[PBE] AlGa3InSb5 [No. 160], -1% biaxial strain in the (0001) plane: (0001) out-of-plane strain = 0.502 %
[PBEsol] W2Mo [P-3m1], +1.5% biaxial strain in the (0001) plane: (0001) out-of-plane strain = -1.183 %
[PBEsol] MgB2ZrO6 [No. 148], -0.75% biaxial strain in the (0001) plane: (0001) out-of-plane strain = 0.694 %
[PBEsol] In4PAsSb2 [R3m], +2% biaxial strain in the (0001) plane: (0001) out-of-plane strain = -1.206 %
[PBE] ZrTi4V2N7 [R3m], -1% biaxial strain in the (0001) plane: (0001) out-of-plane strain = 0.751 %
[PBE] BiCu2Sb [No. 187], -3% biaxial strain in the (0001) plane (remark: doubtful): (0001) out-of-plane strain = 3.354 %
[PBE] GaB5N5P [No. 156], +1.2% biaxial strain in the (0001) plane: (0001) out-of-plane strain = -0.263 %
[rev-vdW-DF2] CdGe2I6 [No. 164], +1% biaxial strain in the (0001) plane: (0001) out-of-plane strain = -0.736 %
[PBEsol] NbTaLi2O6 [No. 148], -1% biaxial strain in the (0001) plane: (0001) out-of-plane strain = 0.728 %
[PBE+D3(BJ)] Pd2HfTe4Se2 [No. 156], -0.8% biaxial strain in the (0001) plane: (0001) out-of-plane strain = 0.778 %
[r2SCAN] ZrHfAl4C5 [No. 160], +3% biaxial strain in the (0001) plane: (0001) out-of-plane strain = -1.137 %
[PBEsol] Zn6HfSrGe3 [No. 174], +1.6% biaxial strain in the (0001) plane: (0001) out-of-plane strain = -1.165 %
[PBEsol] alpha-quartz SiO2, +2.25% biaxial strain in the (0001) plane (remark: doubtful): (0001) out-of-plane strain = -0.299 %
[PBE] ZnCdMgTe3 [No. 156], -0.5% biaxial strain in the (0001) plane: (0001) out-of-plane strain = 0.351 %
[PBE+D3(BJ)] Ga4Tl4S3Se5 [No. 156], -1% biaxial strain in the (0001) plane: (0001) out-of-plane strain = 0.633 %
[PBE] Co4ScSi [No. 187], +1.2% biaxial strain in the (0001) plane: (0001) out-of-plane strain = -0.950 %
[PBEsol] Cd2SeTe [No. 156], +3% biaxial strain in the (0001) plane: (0001) out-of-plane strain = -2.502 %
[r2SCAN] Y3TiO6 [P-62m], -1% biaxial strain in the (0001) plane: (0001) out-of-plane strain = 0.749 %
[PBE] Al2NP [No. 156], -1.5% biaxial strain in the (0001) plane: (0001) out-of-plane strain = 0.923 %
[PBEsol] Pb3Ge3WO12 [No. 146], +1% biaxial strain in the (0001) plane: (0001) out-of-plane strain = -0.740 %
[PBEsol] Sr3HfTi2O9 [P-3m1], -1.5% biaxial strain in the (0001) plane: (0001) out-of-plane strain = 1.169 %
[PBE] CrW3NbN5 [No. 156], -1% biaxial strain in the (0001) plane: (0001) out-of-plane strain = 0.545 %
[PBE+D3(BJ)] trigonal Se [No. 154], +0.8% biaxial strain in the (0001) plane: (0001) out-of-plane strain = -0.411 %
[PBE+D3(BJ)] TiZrHfTe6 [No. 156], +0.75% biaxial strain in the (0001) plane: (0001) out-of-plane strain = -0.361 %